DFT results

Crystal & Symmetry & System & Functional & Remark & Bulk modulus [GPa] \\
\hline
TaIr3O8 & R-3, No. 148 & - & DFT (r2SCAN) & - & 316 \\
IrCo6Ag5 & Cmmm, No. 65 & - & SevenNet-l3i5 (machine-learned potential) & - & 150 \\
InSiO3 & P-31m, No. 162 & - & DFT-PBEsol & - & 124 \\
InAlSbAs & P3m1, No. 156 & - & optB88-vdW & - & 48 \\
ScTi2InN & P4/mmm, No. 123 & - & PET-OMat-S (machine-learned potential) & - & 129 \\
TiMnIrGe & F-43m, No. 216 & - & DFT (LDA) & - & 260 \\
Rb2MnBr4 & I4/mmm, No. 139 & - & DFT-PBEsol & not the ground state & 19 \\
Ni3Cu4 & R3m, No. 160 & - & EAM (force field) & - & 140 \\
Cd3Zn2S3Te2 & I-4m2, No. 119 & - & Stillinger-Weber (force field) & - & 65 \\
Ir8Si & I4/mmm, No. 139 & - & DFT (r2SCAN) & - & 346 \\
ZrAu7 & Fm-3m, No. 225 & - & DFT (LDA) & - & 200 \\
NbIr2Ni & Cmcm, No. 63 & - & MACE-MPA-0 (machine-learned potential) & - & 306 \\
KPb3 & R-3m, No. 166 & - & PET-OMAD-S (machine-learned potential) & - & 18 \\
Hf4Pt3Au & Pm, No. 6 & - & SevenNet-0 (machine-learned potential) & - & 148 \\
Ba2TlVO6 & R-3, No. 148 & with the lattice vectors of Ba2TlNbO6 & DFT-PBEsol & - & 96 \\
HfRhPdZn & I-4m2, No. 119 & - & PET-OMat-S (machine-learned potential) & - & 167 \\